the gas-phase reaction FeI → Fe + I / r2SCAN-D4//PBE0-D3(BJ) (remark: a ground state's spin is unsure) / bond dissociation enthalpy at 298 K 246.5 kJ/mol
dissociation of adsorbed N<sub>2</sub>H<sub>4</sub> into adsorbed NH<sub>2</sub>NH and H on Mo(110) / RPBE//rev-vdW-DF2 (remark: not checked against measurements) / reaction energy (each species adsorbed separately) -1.12 eV